DFT results

crystal, space group, case, functional, remark, result
monoclinic HfO2, P21/c, "yttrium-hydrogen pair (Y_Hf–H_i), net spin 1 μB at charge -1 and 0 μB at charge -2, in a metastable form at charge -1", r2SCAN, "one charge is never the lowest (negative U); the pair isn't bound at some charges; the host also self-traps holes; from an extrapolated curve; such barriers missed their lab check, and real ones can be far lower", "height of the crossing point above the initial-state minimum in the configuration coordinate diagram, hole capture at q = -2 0.11 eV"
rutile TiO2, P42/mnm, "Tc on Ti's site, net spin 3 μB at charge 0 and 2 μB at charge -1", DD-r²SCAN, "depends on the cell's size; the host also self-traps holes; such barriers missed their lab check, and real ones can be far lower", "height of the crossing point above the initial-state minimum in the configuration coordinate diagram, hole capture at q = -1 1.37 eV"
α-Al2O3, R-3c, "Y on Al's site next to a vacancy of O, net spin 0 μB at charge +2 and 1 μB at charge +1, in a metastable form at charge +2", HSE06, "such barriers missed their lab check, and real ones can be far lower", "classical electron capture barrier at charge +2 from the configuration coordinate diagram 2.47 eV; Marcus barrier for electron capture in charge state +2 2.14 eV; height of the crossing point above the initial-state minimum in the configuration coordinate diagram, hole capture at q = +1 0.72 eV; Marcus activation energy for hole capture by the defect in charge state +1 0.66 eV"
cubic In2O3, -, "hydrogen-oxygen pair (H_i–O_i), net spin 0 μB at charge +1 and 1 μB at charge 0, in a metastable form at charge +1", r2SCAN, "one charge is never the lowest (negative U); one vibration describes it poorly; such barriers missed their lab check, and real ones can be far lower", classical electron capture barrier at charge +1 from the configuration coordinate diagram 0.60 eV
4H-SiC, P63mc, "vanadium (V, which isn't a vacancy) on Si's site next to a vacancy of Si, on the hexagonal site of Si and the quasi-cubic site of Si, net spin 2 μB at charge -1 and 1 μB at charge -2", r2SCAN, "the spin is unsure; from an extrapolated curve; such barriers missed their lab check, and real ones can be far lower", classical electron capture barrier at charge -1 from the configuration coordinate diagram 0.10 eV
rutile GeO2, P42/mnm, "Hg on Ge's site, net spin 0 μB at charge +2 and 1 μB at charge +1", HISS, "such barriers missed their lab check, and real ones can be far lower", "height of the crossing point above the initial-state minimum in the configuration coordinate diagram, hole capture at q = +1 0.08 eV; Marcus activation energy for hole capture by the defect in charge state +1 0.08 eV"
tetragonal SrTiO3, I4/mcm, "rhodium atom occupying a titanium lattice site (Rh_Ti), net spin 1 μB at charge 0 and 0 μB at charge -1", DD-r²SCAN, "depends on the cell's size; may include a distortion of the host itself; such barriers missed their lab check, and real ones can be far lower", classical electron capture barrier at charge 0 from the configuration coordinate diagram 0.62 eV; Marcus barrier for electron capture in charge state 0 0.60 eV; Marcus activation energy for hole capture by the defect in charge state -1 0.13 eV
zircon-type ZrSiO4, -, "nitrogen atom occupying an oxygen lattice site (N_O), net spin 0 μB at charge +1 and 1 μB at charge 0", HISS, "one charge is never the lowest (negative U); the same atoms are lower as another defect; a lower electronic state was found; the carrier changes its orbital on the way; one vibration describes it poorly; such barriers missed their lab check, and real ones can be far lower", "height of the crossing point above the initial-state minimum in the configuration coordinate diagram, hole capture at q = 0 0.19 eV"
Si2N2O, Cmc21, "carbon atom occupying a nitrogen lattice site (C_N), net spin 0 μB at charge +1 and 1 μB at charge 0", DD-r²SCAN, "such barriers missed their lab check, and real ones can be far lower", "height of the crossing point above the initial-state minimum in the configuration coordinate diagram, hole capture at q = 0 0.00 eV; Marcus activation energy for hole capture by the defect in charge state 0 0.01 eV"
HfZrO4, Pc, "strontium atom occupying a hafnium lattice site (Sr_Hf), net spin 2 μB at charge +2 and 1 μB at charge +1", r2SCAN, "the same atoms are lower as another defect; the host also self-traps holes; from an extrapolated curve; such barriers missed their lab check, and real ones can be far lower", "height of the crossing point above the initial-state minimum in the configuration coordinate diagram, hole capture at q = +1 0.23 eV; Marcus activation energy for hole capture by the defect in charge state +1 0.23 eV"
zinc blende GaAs, -, "tantalum interstitial (Ta_i), net spin 3 μB at charge +2 and 2 μB at charge +1", DD-r²SCAN, "from an extrapolated curve; such barriers missed their lab check, and real ones can be far lower", classical electron capture barrier at charge +2 from the configuration coordinate diagram 0.11 eV
zinc blende SiGe, -, "germanium divacancy (V_Ge–V_Ge), an ordered alloy, net spin 0 μB at charge 0 and 1 μB at charge -1", HISS, "the same atoms are lower as another defect; the spin is unsure; may be a broken-symmetry spin state; from an extrapolated curve; such barriers missed their lab check, and real ones can be far lower", "height of the crossing point above the initial-state minimum in the configuration coordinate diagram, hole capture at q = -1 0.26 eV"
monoclinic Ga2O3, -, "nitrogen-hydrogen pair (N_O–H_i), on the O site with 3 Ga neighbours at a mean 1.87 Å, net spin 1 μB at charge +1 and 0 μB at charge 0, in a metastable form at charge +1", HSE06, "one charge is never the lowest (negative U); the host also self-traps holes; from an extrapolated curve; such barriers missed their lab check, and real ones can be far lower", "height of the crossing point above the initial-state minimum in the configuration coordinate diagram, hole capture at q = 0 0.13 eV; Marcus activation energy for hole capture by the defect in charge state 0 0.17 eV"
zinc blende GaP, F-43m, "molybdenum atom occupying a gallium lattice site (Mo_Ga), net spin 1 μB at charge 0 and 0 μB at charge -1", HISS, "such barriers missed their lab check, and real ones can be far lower", classical electron capture barrier at charge 0 from the configuration coordinate diagram 1.41 eV; Marcus barrier for electron capture in charge state 0 1.42 eV
wurtzite GaN, -, "boron-vacancy pair (B_Ga–V_N), net spin 1 μB at charge +2 and 0 μB at charge +1, in a metastable form at charge +1", r2SCAN, "one charge is never the lowest (negative U); such barriers missed their lab check, and real ones can be far lower", "classical electron capture barrier at charge +2 from the configuration coordinate diagram 0.49 eV; height of the crossing point above the initial-state minimum in the configuration coordinate diagram, hole capture at q = +1 0.16 eV"
monoclinic ZrO2, -, "cadmium atom occupying a zirconium lattice site (Cd_Zr), net spin 1 μB at charge +1 and 0 μB at charge 0", r2SCAN, "the same atoms are lower as another defect; such barriers missed their lab check, and real ones can be far lower", classical electron capture barrier at charge +1 from the configuration coordinate diagram 1.91 eV